Computed values

orthorhombic titanium nitride (Ti4N3) [Cmmm]
functional: r2SCAN
density of electronic states g(E) within roughly 0.4 eV on either side of the Fermi level: 0.480 states/eV per atom

UPd5Al2 [I4/mmm], Sn substituting for Al, 12.5% Sn
functional: PBEsol+SOC
density of electronic states g(E) within roughly 0.4 eV on either side of the Fermi level: 0.917 states/eV per atom
net spin magnetic moment per cell: 6.699 μ_B
largest local magnetic moment (spin contribution): 1.635 μ_B
maximum absolute local orbital moment: 2.634 μ_B

trigonal intermetallic Y2ZrRh3 [P-3m1], strontium-for-yttrium substitution, 1 out of 12
functional: HSE06
density of electronic states g(E) within roughly 0.4 eV on either side of the Fermi level: 0.464 states/eV per atom

epsilon-TiO, lithium-for-titanium substitution (3-fold site), 1 out of 18
functional: PBEsol
density of electronic states g(E) within roughly 0.4 eV on either side of the Fermi level: 0.237 states/eV per atom

inverse Heusler CoFe2Ge, beryllium-for-cobalt substitution, 1 out of 8
functional: r2SCAN+rVV10
density of electronic states g(E) within roughly 0.4 eV on either side of the Fermi level: 0.537 states/eV per atom
DOS spin polarization near EF: -24.22 %
largest local magnetic moment (spin contribution): 2.877 μ_B

monoclinic strontium calcium ruthenium oxide (Sr2CaRuO6) [P21/c]
functional: HSE06
density of electronic states g(E) within roughly 0.4 eV on either side of the Fermi level: 0.017 states/eV per atom
largest local magnetic moment (spin contribution): 1.230 μ_B

rhombohedral rhodium palladium telluride (RhPd3Te6) [R3], neutral tellurium vacancy (site 1 of 2), 30 atoms per supercell
functional: PBEsol
density of electronic states g(E) within roughly 0.4 eV on either side of the Fermi level: 0.566 states/eV per atom

tetragonal PtCaSiGe2 [I4mm]
functional: HISS
density of electronic states g(E) within roughly 0.4 eV on either side of the Fermi level: 0.243 states/eV per atom

orthorhombic hafnium titanium molybdenum nitride (HfTiMo2N2) [Imma]
functional: r2SCAN
density of electronic states g(E) within roughly 0.4 eV on either side of the Fermi level: 0.467 states/eV per atom
GH: 146.2 GPa
Young's modulus (Voigt–Reuss–Hill average): 370.2 GPa
ΔH_mix relative to HfMoN (P4/nmm) and TiMoN (P4/nmm): 18.42 meV/atom
Hill-averaged Poisson ratio: 0.266
aggregate compressional wave velocity VP: 6.816 km/s

monoclinic intermetallic WAl3 [C2/m]
functional: PBEsol
density of electronic states g(E) within roughly 0.4 eV on either side of the Fermi level: 0.180 states/eV per atom

triclinic intermetallic Y3Zn4Al7 [P-1], neutral antisite yttrium on the aluminum sublattice (next to 5 Al, 2 Y and 3 Zn), 28 atoms per supercell
functional: r2SCAN
density of electronic states g(E) within roughly 0.4 eV on either side of the Fermi level: 0.367 states/eV per atom

hexagonal intermetallic VNiGa [P-6m2]
functional: HSE12s
density of electronic states g(E) within roughly 0.4 eV on either side of the Fermi level: 0.626 states/eV per atom

orthorhombic intermetallic RuRh3Al4 [Pmmm], neutral oxygen in an interstitial position, 32 atoms per supercell
functional: r2SCAN
density of electronic states g(E) within roughly 0.4 eV on either side of the Fermi level: 0.254 states/eV per atom

orthorhombic tantalum titanium iron arsenide (TaTi2Fe3As3) [Amm2]
functional: PBEsol
density of electronic states g(E) within roughly 0.4 eV on either side of the Fermi level: 0.842 states/eV per atom
ΔH_mix relative to TiFeAs (P-62m) and TaFeAs (P-62m): -10.43 meV/atom

HfZrTiTe6 [P3m1], neutral Zr interstitial, 36-atom cell
functional: HSE12
density of electronic states g(E) within roughly 0.4 eV on either side of the Fermi level: 0.284 states/eV per atom

orthorhombic intermetallic LaAl [Cmcm]
functional: LDA
density of electronic states g(E) within roughly 0.4 eV on either side of the Fermi level: 0.682 states/eV per atom

trigonal zirconium sulfide (Zr2S3) [P-31c], titanium-for-zirconium substitution (site 2 of 3), 1 out of 16
functional: HSE03
density of electronic states g(E) within roughly 0.4 eV on either side of the Fermi level: 0.360 states/eV per atom

orthorhombic zirconium nickel silicide (Zr3Ni4Si4) [Immm]
functional: MS-PBEl
density of electronic states g(E) within roughly 0.4 eV on either side of the Fermi level: 0.393 states/eV per atom

tetragonal palladium gold antimonide (Pd12Au3Sb) [P4/mmm], neutral hydrogen in an interstitial position, 32 atoms per supercell
functional: N12
density of electronic states g(E) within roughly 0.4 eV on either side of the Fermi level: 1.014 states/eV per atom

tetragonal Cu3AsS4 [I-42m], germanium-for-arsenic substitution, 1 out of 4
functional: PBEsol
density of electronic states g(E) within roughly 0.4 eV on either side of the Fermi level: 0.322 states/eV per atom

tetragonal strontium lanthanum aluminum oxide (SrLa2AlO) [P4/mmm]
functional: MS-B86bl
density of electronic states g(E) within roughly 0.4 eV on either side of the Fermi level: 0.496 states/eV per atom

monoclinic zirconium tantalum carbide (Zr3Ta5C8) [Cm], neutral oxygen in an interstitial position, 48 atoms per supercell
functional: HSE06
density of electronic states g(E) within roughly 0.4 eV on either side of the Fermi level: 0.217 states/eV per atom

orthorhombic intermetallic Cu8In [Immm]
functional: BLYP
density of electronic states g(E) within roughly 0.4 eV on either side of the Fermi level: 0.292 states/eV per atom

cubic intermetallic HfZrZn4 [F-43m], neutral antisite zinc on the zirconium sublattice, 24 atoms per supercell
functional: LDA
density of electronic states g(E) within roughly 0.4 eV on either side of the Fermi level: 0.761 states/eV per atom